Calculated properties

According to r²SCAN+rVV10, a substrate-free ultrathin HfO₂ film (polar orthorhombic Pmn21 parent phase, (110) orientation, 5 cation layers) (orientation given for a 3.4 × 5.1 × 3.8 Å bulk cell, each surface carrying 2 adsorbed H₂O per 47 Å²) (remark: not checked against measurements; sensitive to the arrangement of H) has an effective coordination number (ECoN) of cation layer 1 from the higher-vacuum-level surface of 6.3, an effective coordination number (ECoN) of cation layer 2 from the higher-vacuum-level surface of 6.6, an effective coordination number (ECoN) of cation layer 3 from the higher-vacuum-level surface of 6.6, an effective coordination number (ECoN) of cation layer 4 from the higher-vacuum-level surface of 6.6 and an effective coordination number (ECoN) of cation layer 5 from the higher-vacuum-level surface of 6.3.
According to DFT-r2SCAN, a Ru dopant on a Sc site (RuSc) in ordered Sc₀.₁₂₅Al₀.₈₇₅N in #8 (ordered phase of the alloy) (remark: this charge state isn't settled) has a Q_Bader(Ru), q = -1 of 0.78 e.
At the optB88-vdW//rev-vdW-DF2 level, the surface reaction Si₃H₈_ads → SiH₃SiH₂SiH₂_ads + H_ads on NiSi(111), Ni/Si termination (remark: the same calculation in rev-vdW-DF2 missed its lab check) shows an Ea from the adsorbed reactant of 0.15 eV and an apparent activation energy relative to the gas-phase reactant of -0.52 eV.
According to r²SCAN on HSE06 geometries, a vacancy of C next to a vacancy of C in 3C-SiC in F-43m (3C polytype, charge +1, spin 1/2, about Cs symmetry, nucleus: Si with 4 C at 1.88 to 1.90 Å, 3.06 Å from the atom with the most spin, mean of 2 alike) has a spin-up minus spin-down electron count in the atom's Voronoi cell of 0.007 electrons.
At the rev-vdW-DF2 level, surface-bound CHCHCCHCH on PtSi (011) in the b < a < c axis setting, Si-terminated shows a net QTAIM charge on the adsorbate of -2.02 e, a ΔΦ (after minus before adsorption) at one adsorbate per 1.58 nm² of -0.42 eV and a maximum harmonic vibrational wavenumber of the adsorbate of 3028 cm^-1.
According to r²SCAN+rVV10, the reaction Hf(NMe2)4 → C8H23HfN4* + H* (by C-H scission; Hf(NMe2)4 = tetrakis(dimethylamido)hafnium) at a full inhibitor layer of iodoethane (bound by EtI → C2H4* + I* + ½ H2; 2.5 per nm²) on bare Ru(0001) slab (1.57 nm² of surface per supercell) has a reacting C-H distance at the transition state of 1.91 Å, a reacting H-Ru distance at the transition state of 1.71 Å and a reacting C-Ru distance at the transition state of 3.12 Å.
According to r²SCAN-D4//ωB97X-D3(BJ), the gas-phase dissociative ionization e⁻ + HfCl3 → HfCl2⁺ + Cl + 2 e⁻ (remark: not checked against measurements) has a reaction threshold energy from thermochemistry at 0 K of 12.76 eV.
At the PBE0-D3(BJ) level, gaseous [V(NHMe)4]2 (remark: a ground state's spin is unsure) shows an energy of the triplet above the singlet of 0.6 kJ mol⁻¹.
According to PBEsol ΔSCF on r²SCAN geometries, Li at an interstitial site (Liᵢ) in GaAs (gallium arsenide) (charge +1, atom: Ga with 4 As at 2.44 to 2.50 Å and 1 Li at 2.89 Å, 2.9 Å from the defect) (remark: such values missed their lab check, which had only other elements; one k-point can split like atoms by about 0.3 eV) has a Ga 2p core-electron binding energy shift (ΔCEBE) relative to the pristine lattice of 0.30 eV.
At the HSE06 ΔSCF on r²SCAN geometries level, an O atom (neighbours Zn at 2.02 Å (which has 4 O), In at 2.18 Å (6 O), In at 2.19 Å (5 O), In at 2.23 Å (6 O); 2.67 Å from the defect) at interstitial H (charge -1; as H on metal; nearest metals Zn at 1.7 Å, Zn at 1.8 Å, In at 2.2 Å, Zn at 3.3 Å and Zn at 3.3 Å) in amorphous In-Zn oxide (In:Zn = 1:1) (remark: not checked against measurements; a learned potential made the glass; usually not the lowest form at this charge; includes a lasting rearrangement of the glass; without the cell's charged background, about 0.2 eV higher per unit of positive charge) shows a ΔBE(O 1s) relative to the O mean in the defect-free film of -0.53 eV.
At the CCSD(T)//PBE0-D3(BJ) level, the gas-phase reaction LaCp2F → LaCp2 + F (remark: not checked against measurements; a large T1 diagnostic) shows a BDE at 298 K of 649.2 kJ mol⁻¹.
At the LAK level, ZrCuSiP in #129 (structure optimized with r2SCAN) shows an average Fermi velocity of 7.15 ×10⁵ m/s.